Simulation summary

Formula	Case	Theory	Remark	Result
C_ad on the (110) face of W	C coverage 1.8 atoms/nm², lowest-energy site	rev-vdW-DF2	this method missed its lab check on pure metals	Ead for CH4(g) → C(ad) + 2 H2(g) (Ead < 0 exothermic) 0.85 eV
wurtzite AlN with 33.3% Lu on the cation sublattice	(0001) film, -3% biaxial strain, one Al32Lu16N48 SQS	r2SCAN	not checked against measurements	cell parameter a 3.216 Å; c 5.282 Å